{"formula": "Si-I", "case": "C interstitial adjacent to a substitutional Au impurity, Q = -2, S = 1/2, point group ~Cs", "xc": "HSE06", "net spin on all the Au atoms [electrons]": 0.01, "net spin on all the C atoms [electrons]": 0.51, "net spin on all the Si atoms [electrons]": 0.48}